DFT results

Within DFT-r2SCAN, intermetallic Pt7Cu4 (space group P1) is found to have a closest Pt–Cu contact distance of 2.62 Å and a dNN(Pt–Pt) of 2.63 Å.
Within r²SCAN+rVV10, RbTlGeOSeS (space group C2/m) is found to have a closest Ge–O contact distance of 1.84 Å, a closest Ge–S contact distance of 2.17 Å, a closest Ge–Se contact distance of 2.29 Å, a closest Tl–S contact distance of 2.88 Å and a closest Rb–O contact distance of 3.05 Å.
Rb2AgFeCl6 (space group Fm-3m) was studied in r²SCAN+U+rVV10, where its closest Fe–Cl contact distance equals 2.39 Å, its closest Ag–Cl contact distance equals 2.64 Å and its closest Rb–Cl contact distance equals 3.56 Å.
Within DFT-r2SCAN, intermetallic TiNb4Sn (space group Cmmm) is found to have a dNN(Nb–Nb) of 2.85 Å, a closest Ti–Nb contact distance of 2.87 Å and a closest Ti–Sn contact distance of 2.88 Å.
Within r²SCAN+rVV10, DL-alanine (C3H7NO2) is found to have a closest H–N contact distance of 1.03 Å, a closest C–H contact distance of 1.09 Å and a closest C–O contact distance of 1.25 Å.
Within DFT-r2SCAN, intermetallic Mg2Pt9Ag (space group P4/mmm) is found to have a closest Mg–Pt contact distance of 2.77 Å, a dNN(Pt–Pt) of 2.77 Å and a closest Pt–Ag contact distance of 2.79 Å.
Cs2PoSe (space group Pnma) was studied in r²SCAN+rVV10, where its closest Po–Se contact distance equals 2.96 Å and its closest Cs–Se contact distance equals 3.56 Å.
Within r²SCAN+rVV10, the barium silver iodide Ba3AgI2 (space group C2/m) is found to have a closest Ag–Ba contact distance of 3.31 Å and a closest Ba–I contact distance of 3.49 Å.